CuCo$_{4}$ in Cm, #8 was studied in SevenNet-0 (machine-learned potential), where its cell volume per atom equals 11.1 A^3/atom.

SnSiGeO$_{6}$ in P1, #1 (under biaxial strain of +2.4% in the (010) plane) was studied in MACE-MPA-0 (machine-learned potential), where its cell volume per atom equals 15.8 A^3/atom.

Within GGA-PBEsol, AlFeLa$_{2}$O$_{6}$ in P4/mmm, #123 is found to have a cell volume per atom of 10.8 A^3/atom.

Within SevenNet-l3i5 (machine-learned potential), NiMnO$_{2}$ in C2/m, #12 is found to have a cell volume per atom of 10.4 A^3/atom.